Calculated properties

An In atom (bonded to 5 O; to 6 O without the defect; 1.98 Å from the defect) at an O vacancy (charge 0; the missing O was bonded to 1 In, 1 Ga and 1 Zn; nearest metals Ga at 1.6 Å, Zn at 1.6 Å, In at 2.0 Å, In at 3.5 Å and Ga at 3.6 Å) in a-InGaZnO (In:Ga:Zn = 2:1:2) was studied in LAK on r²SCAN geometries (remark: such values missed their lab check, which had only other elements; a learned potential made the glass; the sign means little, as η is near 1), where its quadrupole coupling C_Q of ¹¹⁵In equals 172 MHz.
Within r²SCAN+rVV10, one Re atom on free-standing graphene with a divacancy whose 4 rim atoms are each terminated by one H (remark: this method missed its lab check; a second code binds it more weakly; a lower state that displaces an atom of the sheet isn't counted) is found to have a binding energy (at its deepest site, against the free atom, positive if bound) of 2.85 eV.
Within transition-state theory on rev-vdW-DF2//r²SCAN+rVV10 (no better than guessing on published processes), the initial uptake of HfI4 after the inhibitor acetic acid (100 Pa; a layer with a one-molecule gap in each cell wherever it stays) on pristine W(110) compared with an amorphous Si$_{3}$N$_{4}$ surface carrying 4.3 NH$_{2}$ and 4.3 NH groups per nm² (precursor partial pressure 10 Pa) (remark: this method missed its lab check on sticking probabilities; first steps on ideal surfaces, not a film's selectivity; one patch of a glass that a learned potential made; the limits are for a further step that takes 1 s or no time; the slab has a lower form; this approach missed its lab check on selectivity; uptake on Si3N4 is rough; uptake on W(110) is rough) is found to have a lower limit of log10 of the uptake rate on W(110) over that on Si3N4 (150 °C) of -32.8, a lower limit of log10 of the uptake rate on W(110) over that on Si3N4 (250 °C) of -23.2, a lower limit of log10 of the uptake rate on W(110) over that on Si3N4 (350 °C) of -21.5, a upper limit of log10 of the uptake rate on W(110) over that on Si3N4 (150 °C) of -14.3, a upper limit of log10 of the uptake rate on W(110) over that on Si3N4 (250 °C) of -11.6 and a upper limit of log10 of the uptake rate on W(110) over that on Si3N4 (350 °C) of -9.7.
Bi$_{5}$HfLa$_{3}$ (#193) (relaxed using the r2SCAN functional) was studied in r²SCAN + spin-orbit coupling (remark: without dispersion, so weakly bound layers or chains may lie too far apart), where its product ρλ of resistivity and mean free path (constant mean free path, along a) equals 94.6 ×10⁻¹⁶ Ω m², its product ρλ of resistivity and mean free path (constant mean free path, along c) equals 18.8 ×10⁻¹⁶ Ω m² and its product ρλ of resistivity and mean free path (constant mean free path, from the conductivity's mean over directions) equals 40.3 ×10⁻¹⁶ Ω m².
(101)-twinned MnP-type NiSi with Ni replaced by Cl at the twin boundary (solute concentration per unit boundary area: 0.99 nm⁻²) was studied in r2SCAN meta-GGA (remark: a lower structure may exist), where its shortest Cl-Ni distance equals 2.22 Å, its Bader charge of the Cl solute equals -0.59 e and its expansion normal to the boundary, relative to the clean one equals 0.08 Å.
Within rev-vdW-DF2, the inward O diffusion step at the RhAl(110) surface terminated by Al and Rh (5.3 at./nm² of adsorbed O (4 per simulation cell), surface-to-subsurface migration of the weakest-bound atom between its most stable sites, final depth up to 2.15 Å, others as surface spectators) (remark: not checked against measurements) is found to have an overall barrier (without zero-point energy) of 2.26 eV, a zero-point correction to the barrier of -0.02 eV and a rate prefactor (300 °C) of 5.2e+12 s⁻¹.
Ag2/H-Si(111), with one H on every top Si atom (lowest-energy structure lying parallel to the surface) was studied in r²SCAN+rVV10, where its shortest Ag-Ag distance within the cluster equals 2.60 Å, its shortest distance to a surface H atom equals 2.04 Å, its net Bader charge on the cluster equals 0.07 e, its net Hirshfeld spin moment on the cluster equals 0.0 μB and its adhesion energy against the free cluster frozen in this shape (positive if bound) equals 0.72 eV.
HfCl4 adsorbed on a full inhibitor layer of methanesulfonic acid (bound by MeSO3H → CH3SO3* + ½ H2; 5.7 per nm²) on bare Ru(0001) (1.57 nm² cell) was studied in r²SCAN+rVV10 (remark: not checked against measurements), where its molecular adsorption energy (negative if bound) equals -1.59 eV.
Within r²SCAN+rVV10, polar orthorhombic (Pca21) ZrO2 with Al on 9.38% of the cation sites and V on 9.38% of the cation sites (stress-free, one quasi-random Zr26Al3V3O64 cell) (remark: the polar phase is strongly distorted) is found to have a mean Bader charge of Al of 2.59 e, a mean Bader charge of Zr of 2.68 e, a mean Bader charge of V of 2.36 e and a mean Bader charge of O of -1.32 e.
A surface N atom (bonded to H and Si, and to Zr of the adsorbate; accepting an H bond from N; 0.1 Å above the adsorbate-free surface's top heavy atom) beside the adsorbed product of the step N-H* + Zr(NMe2)4 → N-Zr(NMe2)3* + HNMe2 on β-Si$_{3}$N$_{4}$ (0001) with surface densities of 6.0 nm⁻² for NH$_{2}$ and 6.0 nm⁻² for NH (θ = 0.67 nm⁻²) was studied in r²SCAN+rVV10 (remark: the product may have lower forms), where its bond length N-H equals 1.01 Å, its bond length N-Si equals 1.70 Å, its bond length N-Zr (to the adsorbate) equals 2.14 Å and its hydrogen-bond length from H to its acceptor (accepted from N) equals 2.23 Å.
Within HSE06 hybrid DFT, lanthanum on the germanium site (La$_{Ge}$) in ordered Ge$_{0.25}$Si$_{0.75}$ (#115) (atomically ordered alloy) is found to have a distance from the La atom to its nearest neighbour, Si (charge +1) of 2.85 Å, a displacement of the La atom from the lattice site (charge +1) of 1.07 Å, a distance from the La atom to its nearest neighbour, Si (charge -1) of 2.82 Å and a displacement of the La atom from the lattice site (charge -1) of 1.05 Å.
Within LAK on r²SCAN geometries, an O atom (bonded to 2 Ga and 1 Zn at 1.83 to 1.93 Å) in amorphous oxide of Ga and Zn in the atomic ratio 2:1 (non-defective cell, melt-quench realization 2) (remark: such values missed their lab check; a learned potential made the glass) is found to have a quadrupole coupling C_Q of ¹⁷O of 4.33 MHz.
Within HSE06 ΔSCF on r²SCAN+rVV10 geometries, a surface Al atom (bonded to 4 O, and to Si of the adsorbate; 1.4 Å below the adsorbate-free surface's top heavy atom) beside reacted SiH2 (turned into H3OSi (with OH from the slab, on Al)) on amorphous Al$_{2}$O$_{3}$ surface at a coverage of 7.2 OH per nm² (θ = 0.90 nm⁻²) (remark: its lab check passed, but had no case like this; one small patch, and a learned potential made the glass; the surface is metastable, as it has a lower form; its calibration, in a metal, may not carry over; other products may be lower) is found to have a core-level Al 2p3/2 binding energy (from the vacuum level of the adsorbate-free surface, calibrated to one measured line) of 79.22 eV.
the protonolysis reaction WOCl$_{4}$(g) + HCOOH(g) → WO(HCOO)Cl$_{3}$(g) + HCl(g) was studied in ωB97M-V//ωB97X-D3(BJ), where its Eckart tunneling factor at the highest transition state (100 °C) equals 1, its Eckart tunneling factor at the highest transition state (200 °C) equals 1, its Eckart tunneling factor at the highest transition state (300 °C) equals 1 and its Eckart tunneling factor at the highest transition state (400 °C) equals 1.
the gas-phase reaction CH2CHC(O)CHCHCCH → CHCCHCHCO + CH2CH was studied in a collision-limit estimate on r²SCAN-D4//PBE0-D3(BJ) with Lindemann falloff (remark: not checked against measurements), where its log10 of an upper bound on the rate constant in s⁻¹ (300 °C, in 100 Pa of N2) equals -9.6.
the gas-phase reaction Al(CH2CHCH2)Cl2 → AlHCl2 + CH2CCH2 was studied in transition-state theory on r²SCAN-D4//PBE0-D3(BJ) with Lindemann falloff (remark: the same calculation in ωB97M-V missed its lab check on main-group rates; a bond opens before this saddle, over an unknown barrier), where its log10 of an upper bound on the rate constant in s⁻¹ (300 °C, in 100 Pa of N2) equals -3.5.
A native oxygen interstitial adjacent to interstitial hydrogen (O$_{i}$–H$_{i}$) in hexagonal lanthana (most stable configuration of each charge state) was studied in HSE06 hybrid DFT (remark: not checked against measurements), where its relaxation volume (charge +1, Fermi level at the valence band top) equals 20.6 Å³, its relaxation volume (charge +1, Fermi level at the conduction band bottom) equals 21.5 Å³, its slope of the formation energy with tensile biaxial strain in the (001) plane (charge +1, Fermi level at the valence band top) equals -161 meV/%, its slope of the formation energy with tensile strain under uniaxial stress along [100] (charge +1, Fermi level at the valence band top, minimum over orientations) equals -46 meV/% and its slope of the formation energy with tensile strain under uniaxial stress along [100] (charge +1, Fermi level at the valence band top, maximum over orientations) equals 6 meV/%.
Within r2SCAN meta-GGA, a Zn atom (bonded to 4 O; 3.38 Å from the defect) at an O vacancy (charge +2; the missing O was bonded to 2 In, 1 Ga and 1 Zn; nearest metals In at 2.4 Å, In at 2.5 Å, Zn at 2.6 Å, Ga at 2.8 Å and Zn at 2.9 Å) in amorphous In-Ga-Zn oxide (In:Ga:Zn = 2:1:3) (remark: not checked against measurements; a learned potential made the glass; without the cell's charged background, about 0.2 eV higher per unit of positive charge; with the core hole its sign may differ) is found to have an initial-state Zn 1s binding-energy shift (relative to its element's mean in the defect-free film) of 0.03 eV and an initial-state Zn 1s binding-energy shift (relative to the same atom without the defect) of 0.01 eV.
a slab model of the orthorhombic Pca21 Hf$_{0.5}$Zr$_{0.5}$O$_{2}$ (111) surface (free-standing, 5 cation layers) ([001] polar axis, Hf and Zr on alternating atomic planes, HF adsorbed on both surfaces at 1 per 45 Å² each) was studied in r²SCAN+rVV10 (remark: not checked against measurements), where its mean bond length of O bound to 4 cations (at the polarization's negative face) equals 2.19 Å, its mean Bader charge of O bound to 4 cations (at the polarization's negative face) equals -1.33 e, its mean bond length of OH bound to 2 cations (at the polarization's negative face) equals 2.16 Å and its mean Bader charge of OH bound to 2 cations (at the polarization's negative face) equals -0.67 e.
Si substituting for Al at the (211) twin boundary in θ-CuAl2 (solute concentration per unit boundary area: 1.36 nm⁻²) was studied in LAK + Landauer transport (remark: the same calculation in r2SCAN missed its lab check on pure metals' clean boundaries; may include another fault beside the boundary; may not be converged), where its specific resistance added to the clean boundary's equals 0.029 fΩ m², its specific resistance equals 0.977 fΩ m², its mean electron reflection probability equals 47.7 % and its Landauer conductance per area equals 0.4879 ×10¹⁵ S/m².
Si on Sn's site in free-standing monolayer 1T-SnS2 was studied in rev-vdW-DF2 (remark: such values missed their lab check), where its transition level above valence band (+2/0) equals -0.11 eV, its transition level below conduction band (+2/0) equals 1.59 eV and its transition level relative to the vacuum level (+2/0) equals -7.05 eV.
the gas-phase dissociative ionization e⁻ + WCl5(PMe3) → WCl5⁺ + PMe3 + 2 e⁻ was studied in ωB97M-V//ωB97X-D3(BJ) (remark: not checked against measurements), where its thermochemical threshold energy at 0 K equals 10.35 eV.
Scandium on the silicon site (Sc$_{Si}$) in quartz (silicon dioxide) (#154) (charge 0, spin 1/2, about C1 symmetry, nucleus: O with 1 Si at 1.67 Å and 1 Sc at 2.11 Å, with the most spin) was studied in HSE06 hybrid DFT (remark: HSE06, which gave the structure, may spread the hole too far), where its principal ¹⁷O hyperfine value (smallest in size) equals 78.5 MHz, its principal ¹⁷O hyperfine value (middle in size) equals 79.6 MHz, its principal ¹⁷O hyperfine value (largest in size) equals -289 MHz and its core-polarization part of the isotropic ¹⁷O hyperfine coupling equals 103 MHz.
aqueous Ge-H hydrolysis of the SiGe model cluster Ge(GeH$_{3}$)$_{2}$(SiH$_{3}$)-H by H2O (direct reaction in pure water with 3 more waters included explicitly, no intermediate adduct) was studied in PBE0-D3(BJ)/SMD//B3LYP-D4 (remark: this method missed its lab check; the change with temperature is unreliable; ωB97M-V's barriers for Ge and SiGe are far above those from measured etch rates), where its log10 of the Eyring rate per bond in s⁻¹ (80 °C, in pure water) equals -16.2 and its log10 of the Eyring rate per bond in s⁻¹ (160 °C, in pure water) equals -12.5.